{"compound": "non-crystalline HfO2 with 6.7 surface OH groups per square nanometer", "system": "reaction TiCl4 → TiCl3* + Cl*, 1.19 nm² cell", "method": "r²SCAN+rVV10", "remark": "one patch of a glass that a learned potential made; other bonds change too", "atoms-in-molecules (AIM) charge of the reacting Hf atom at the transition state [e]": 2.73, "atoms-in-molecules (AIM) charge of the reacting O atom at the transition state [e]": -1.04, "atoms-in-molecules (AIM) charge of the reacting Ti atom at the transition state [e]": 2.16, "atoms-in-molecules (AIM) charge of the reacting Cl atom at the transition state [e]": -0.72}
{"compound": "W(110) with a 0.5 ML p(2×1) O overlayer in threefold hollow sites", "system": "reaction Hf(NMe2)4 → Hf(NMe2)3* + NMe2* (dissociative adsorption), 1.13 nm² cell", "method": "r²SCAN+rVV10", "remark": "crowded by its periodic images; the saddle covers only a later part of the step", "Bader partial charge of the reacting hafnium atom at the transition state [e]": 2.50, "Bader partial charge of the reacting nitrogen atom at the transition state [e]": -1.21}
{"compound": "bare Ru(0001)", "system": "reaction HfCl4 → HfCl3* + Cl* at a full inhibitor layer of 2,2,6,6-tetramethyl-3,5-heptanedione (enol) (bound by Hthd → C11H19O2* + ½ H2; 1.9 per nm²), 1.57 nm² cell", "method": "r²SCAN+rVV10", "remark": "other bonds change too; the inhibitors move aside, over an unknown barrier", "atoms-in-molecules (AIM) charge of the reacting Hf atom at the transition state [e]": 2.35, "atoms-in-molecules (AIM) charge of the reacting Cl atom at the transition state [e]": -0.56}
{"compound": "(101) surface of α-cristobalite SiO2 with 4.9 single Si-OH groups per nm²", "system": "reaction O-H* + HfCl4 → O-HfCl3* + HCl, 1.63 nm² cell", "method": "r²SCAN+rVV10", "atoms-in-molecules (AIM) charge of the reacting Hf atom at the transition state [e]": 2.52, "atoms-in-molecules (AIM) charge of the reacting Cl atom at the transition state [e]": -0.57}
{"compound": "amorphous Si3N4, surface groups: 4.3 NH2/nm² + 4.3 NH/nm²", "system": "reaction N-H* + Hf(NMe2)4 → N-Hf(NMe2)3* + HNMe2 (Hf(NMe2)4 = tetrakis(dimethylamido)hafnium) at a full inhibitor layer of trichloro(propyl)silane (bound by Si(nPr)Cl3 + H* → SiC3H7Cl2* + HCl; 2.6 per nm²), 1.16 nm² cell", "method": "r²SCAN+rVV10", "remark": "an unconfirmed saddle; one patch of a glass that a learned potential made; the slab has a lower form", "atoms-in-molecules (AIM) charge of the reacting Hf atom at the transition state [e]": 2.40}
{"compound": "Cu(111) (clean surface)", "system": "reaction HfCp(NMe2)3 → Hf(C5H5)(NMe2)2* + NMe2* (HfCp(NMe2)3 = (cyclopentadienyl)tris(dimethylamido)hafnium) at a full inhibitor layer of acetylacetone (enol) (bound by Hacac → C5H7O2* + ½ H2; 2.7 per nm²), less one molecule per cell,, 1.48 nm² cell", "method": "r²SCAN+rVV10", "remark": "an unconfirmed saddle; the inhibitors move aside, over an unknown barrier", "atoms-in-molecules (AIM) charge of the reacting Hf atom at the transition state [e]": 2.23, "atoms-in-molecules (AIM) charge of the reacting N atom at the transition state [e]": -1.13}
{"compound": "(100) HfF4", "system": "ligand transfer F* + SOCl2 → Cl* + SOFCl, which hands Cl to a top Hf atom (originally bonded to 6 F), 1.52 nm² cell", "method": "r²SCAN+rVV10", "atomic charge of the reacting Hf atom at the transition state from Bader analysis [e]": 2.87, "atomic charge of the reacting F atom at the transition state from Bader analysis [e]": -0.69, "atomic charge of the reacting S atom at the transition state from Bader analysis [e]": 1.97, "atomic charge of the reacting Cl atom at the transition state from Bader analysis [e]": -0.60}
{"compound": "Mo(110) (clean surface)", "system": "reaction HfCl4 → HfCl3* + Cl* at a full inhibitor layer of 3-hexyne (bound by hexyne → C6H9* + ½ H2; 3.3 per nm²), less one molecule per cell,, 1.54 nm² cell", "method": "r²SCAN+rVV10", "atoms-in-molecules (AIM) charge of the reacting Hf atom at the transition state [e]": 1.99, "atoms-in-molecules (AIM) charge of the reacting Cl atom at the transition state [e]": -0.65}